{"compound": "Sc2CS", "space_group": "R3m", "system": "-1% biaxial strain in the (0001) plane", "method": "DFT (r2SCAN)", "remark": "without LO-TO splitting", "maximum zone-center phonon frequency (no LO-TO splitting) [cm-1]": 560}
{"compound": "orthorhombic ordered VW₀.₅Mo₀.₅Si₂", "space_group": "Pmm2", "method": "TPSS", "enthalpy of formation [eV per atom]": -0.27}
{"compound": "monoclinic TaW₂VP₄", "space_group": "C2", "method": "hybrid DFT (HSE06)", "computed VBM–CBM gap [eV]": 0.00}
{"compound": "tetragonal V₂Ir₃In", "space_group": "P4/mmm", "method": "DFT (PBEsol)", "elastic tensor component C33 [GPa]": 365.5, "elastic tensor component C44 [GPa]": 99.49, "isotropic Poisson ratio (VRH)": 0.314, "aggregate compressional wave velocity V_P [km s⁻¹]": 5.071, "transverse elastic wave velocity in the polycrystal [km s⁻¹]": 2.639, "Debye temperature from elastic wave velocities [K]": 360.6}
{"compound": "tetragonal AlBN₂", "space_group": "P4̄m2", "method": "HSE06+BSE", "refractive index n at 589 nm with electron-hole interaction": 2.254}
{"compound": "rhombohedral ZnCN₂", "space_group": "R3̄m", "method": "DFT (PBEsol)", "polycrystalline shear modulus in the Voigt-Reuss-Hill approximation [GPa]": 32.45, "E_Hill [GPa]": 89.54, "elastic tensor component C11 [GPa]": 157.8, "elastic tensor component C12 [GPa]": 70.89, "elastic tensor component C13 [GPa]": 86.83}
{"compound": "rhombohedral GaAl₆N₄As₃", "space_group": "R3m", "method": "DFT (PBEsol)", "enthalpy of formation [eV per atom]": -0.52}
{"compound": "CaZrPbO5", "space_group": "P-1", "method": "DFT (r2SCAN)", "harmonic mean of the directional hole effective masses [m_0]": 2.320, "highest Γ-point phonon frequency of the simulation cell [cm-1]": 703.7}
{"compound": "tetragonal BaAgGa₃", "space_group": "I4mm", "system": "ε_biax = +1.6% in the (001) plane", "method": "DFT (PBEsol)", "lowest optical phonon frequency at Γ (imaginary shown as negative) [cm-1]": 62.36}
{"compound": "rhombohedral RuPt₂Al₄", "space_group": "R3̄m", "method": "PET-OMAD-S (machine-learned potential)", "bulk modulus B [GPa]": 162}
{"compound": "hexagonal MnC₂", "space_group": "P6/mmm", "system": "at the lattice parameters of MnB₂", "method": "DFT (r2SCAN)", "magnetic moment [μB/atom]": 0.00}
{"compound": "orthorhombic ordered Ba₀.₅Sr₀.₅PtGe₃", "space_group": "Amm2", "method": "DFT (PBEsol)", "remark": "without LO-TO splitting", "maximum zone-center phonon frequency (no LO-TO splitting) [cm-1]": 239}
{"compound": "orthorhombic InNbO₄", "space_group": "Pnc2", "method": "HSE06+BSE", "binding energy of the lowest zero-momentum exciton [eV]": 0.752, "lowest dipole-allowed exciton energy [eV]": 4.385, "refractive index n at 589 nm with electron-hole interaction": 2.258}
{"compound": "cubic ordered Sn₀.₃₇₅Ge₀.₆₂₅", "space_group": "P4̄3m", "method": "vdW-DF-cx", "computed VBM–CBM gap [eV]": 0.00}
{"compound": "tetragonal BaMoO₄", "space_group": "I4₁/amd", "method": "DFT (r2SCAN)", "enthalpy of formation [eV per atom]": -2.77, "expt.": "BaMoO4 (I41/a): formation enthalpy = -373.8 kcal/mol, or -2.702 eV/atom (298 K)"}
{"compound": "tetragonal ordered Fe₃Al₀.₅Ga₀.₅Si₂", "space_group": "I4/mmm", "method": "DFT (PBEsol)", "bulk modulus B [GPa]": 240}
{"compound": "tetragonal NbRh₂Hg", "space_group": "I4/mmm", "system": "ε_biax = -2% in the (001) plane", "method": "DFT (r2SCAN)", "remark": "without LO-TO splitting", "maximum zone-center phonon frequency (no LO-TO splitting) [cm-1]": 201}
{"compound": "Rb4Sn3GeSb2Bi2", "space_group": "Cm", "method": "hybrid DFT (HSE06)", "volume [A^3/atom]": 38.9}
{"compound": "orthorhombic Ni₂CuAl", "space_group": "Pmmm", "method": "MACE-MPA-0 (machine-learned potential)", "Debye temperature from elastic wave velocities [K]": 403.7}
{"compound": "CrCdAlF6", "space_group": "P312", "method": "TASK", "harmonic mean of the directional hole effective masses [m_0]": 1.728, "maximum site-projected spin moment [μB]": 3.045}
{"compound": "rhombohedral BaCu₃", "space_group": "R3̄m", "system": "at the lattice parameters of BaPt₃", "method": "r2SCAN+SOC", "electronic DOS in a window of about ±0.2 eV centered on the Fermi energy [states/eV per atom]": 0.447}
{"compound": "monoclinic CsRbOsO₂F₄", "space_group": "Cm", "system": "ε_biax = +1.5% in the (001) plane", "method": "DFT (r2SCAN)", "remark": "doubtful: two programs disagree under PBEsol", "shortest Cs–neighbor distance in the first coordination shell [Å]": 3.058}
{"compound": "Ag3PdNi", "space_group": "P2/m", "method": "DFT-LDA", "remark": "doubtful: it includes the strain energy of another functional's geometry", "ΔH_mix relative to Pd₄Ni (R3̄m) and Ag₄Ni (R3̄m) [meV per atom]": -10.01}
{"compound": "CaLaPrZn", "space_group": "I4/mmm", "method": "DFT (PBEsol)", "volume [A^3/atom]": 31.0}